Compound & Space group & Method & Remark & Formation energy [eV per atom] \\
\hline
Y$_3$ScIn$_4$B$_4$N$_{12}$ & P3m1, No. 156 & PET-MAD-S 1.6 (machine-learned potential) & - & -0.56 \\
Ru$_2$Ir & P-3m1, No. 164 & DFT-PBE & - & 0.02 \\
Ta$_5$NbN$_3$ & Cm, No. 8 & DFT-PBE & - & -0.93 \\
Pt2SSe3 & P2/m & LAK & doubtful: it includes the strain energy of another functional's geometry & -0.42 \\